Task: estimate the vdW-DF-cx result for Ti3Mo5 [P4/mmm] (on the lattice of Ti3Co5).
Answer: DOS near E$_{F}$ (about ±0.2 eV) 0.797 states/eV per atom

Task: estimate the r²SCAN+SOC result for monoclinic Cu$_{3}$Ag$_{3}$Sn$_{2}$Bi$_{2}$ [#6] (remark: doubtful).
Answer: DOS near E$_{F}$ (about ±0.2 eV) 0.378 states/eV per atom

Task: estimate the SCAN result for hexagonal ordered ScP$_{0.5}$As$_{0.5}$ [#194].
Answer: DOS near E$_{F}$ (about ±0.2 eV) 0.135 states/eV per atom

Q: What does PBEsol give for monoclinic RuGe [#12] (uniaxial [001] strain of +1%)?
A: The DOS near E$_{F}$ (about ±0.2 eV) is 0.739 states/eV per atom.

Task: estimate the r²SCAN+rVV10 result for monoclinic Zr$_{2}$Nb$_{2}$Si$_{3}$ [#12].
Answer: DOS near E$_{F}$ (about ±0.2 eV) 0.400 states/eV per atom

Q: What does SCAN+rVV10 give for tetragonal Nb$_{3}$W$_{4}$Mo [#123] (uniaxial [110] strain of -3%)?
A: The DOS near E$_{F}$ (about ±0.2 eV) is 0.446 states/eV per atom, the total energy per atom referenced to zero strain is 13.42 meV/atom and the uniaxial stress (+ tensile, − compressive) is -7.495 GPa.

Q: What does LDA (VWN) give for cubic MgSn$_{3}$ [#221] (same cell size and shape as LaSn$_{3}$) (remark: doubtful)?
A: The DOS near E$_{F}$ (about ±0.2 eV) is 0.553 states/eV per atom and the average electron speed at the Fermi level is 7.518 10⁵ m/s.

Task: estimate the vdW-DF2 result for tetragonal CoSn$_{2}$ [#140] ((100)-plane biaxial strain: -0.8%).
Answer: DOS near E$_{F}$ (about ±0.2 eV) 0.692 states/eV per atom, total energy per atom referenced to zero strain 1.141 meV/atom and mean biaxial stress (tension positive) -1.169 GPa

Task: estimate the r2SCAN result for Fe4Ir [I4/m] (+1.2% biaxial strain in the (100) plane).
Answer: DOS near E$_{F}$ (about ±0.2 eV) 0.486 states/eV per atom, spin polarization near E$_{F}$ 6.73 % and maximum local spin moment 2.819 μ_B

Task: estimate the r2SCAN result for Al3Y3AgCuZn [P-6] (on the lattice of Mg3Y3AgCuZn).
Answer: DOS near E$_{F}$ (about ±0.2 eV) 0.463 states/eV per atom

Task: estimate the r2SCAN result for tetragonal MgLaAgGa$_{2}$ [#119].
Answer: DOS near E$_{F}$ (about ±0.2 eV) 0.425 states/eV per atom

Q: What does SCAN+rVV10 give for SrGa4Ge3 [P4/mmm]?
A: The DOS near E$_{F}$ (about ±0.2 eV) is 0.426 states/eV per atom.

Q: What does TM give for monoclinic CoNi$_{2}$Se$_{4}$ [#12] ((010)-plane biaxial strain: +0.5%)?
A: The DOS near E$_{F}$ (about ±0.2 eV) is 0.610 states/eV per atom.

Task: estimate the LDA result for cubic InSe [#221] (same cell size and shape as InTe).
Answer: DOS near E$_{F}$ (about ±0.2 eV) 0.786 states/eV per atom and average electron speed at the Fermi level 5.151 10⁵ m/s

Task: estimate the HSE06 result for tetragonal Mo$_{4}$NbN$_{4}$ [#87].
Answer: DOS near E$_{F}$ (about ±0.2 eV) 0.210 states/eV per atom

Q: What does r²SCAN+rVV10+SOC give for 1T-NbSe$_{2}$ [#164] (uniaxial [1$\bar{1}$00] strain of +2.4%)?
A: The DOS near E$_{F}$ (about ±0.2 eV) is 0.625 states/eV per atom and the average electron speed at the Fermi level is 4.350 10⁵ m/s.

Q: What does MS-B86bl give for cubic Mo$_{3}$Hg [#223]?
A: The DOS near E$_{F}$ (about ±0.2 eV) is 0.494 states/eV per atom.

Task: estimate the revTPSS result for tetragonal AgZrNO [#123] (at p = 5 GPa).
Answer: DOS near E$_{F}$ (about ±0.2 eV) 0.225 states/eV per atom and average electron speed at the Fermi level 6.409 10⁵ m/s

Task: estimate the MN12-L result for tetragonal V$_{2}$TaMn$_{3}$ [#123].
Answer: DOS near E$_{F}$ (about ±0.2 eV) 0.259 states/eV per atom

Task: estimate the HSE06 result for orthorhombic Hf$_{2}$ZrMoN$_{2}$ [#38] (same cell size and shape as Hf$_{2}$TiMoN$_{2}$).
Answer: DOS near E$_{F}$ (about ±0.2 eV) 0.303 states/eV per atom

Task: estimate the PBEsol result for gamma-MoC (applied [0001]–[11$\bar{2}$0] shear of +3.6%).
Answer: DOS near E$_{F}$ (about ±0.2 eV) 0.218 states/eV per atom, average electron speed at the Fermi level 5.630 10⁵ m/s, total energy per atom referenced to zero strain 11.40 meV/atom and shear stress τ 9.953 GPa

Q: What does mBEEF give for rhombohedral Pt$_{3}$Te$_{2}$ [#155] (+1.5% biaxial strain in (11$\bar{2}$0), no Poisson relaxation)?
A: The DOS near E$_{F}$ (about ±0.2 eV) is 0.331 states/eV per atom.

Q: What does HSE06 give for trigonal ZnSiSe [#156]?
A: The DOS near E$_{F}$ (about ±0.2 eV) is 0.274 states/eV per atom and the average electron speed at the Fermi level is 9.417 10⁵ m/s.

Q: What does PBEsol+U give for LuC2 [C2/c]?
A: The DOS near E$_{F}$ (about ±0.2 eV) is 0.244 states/eV per atom.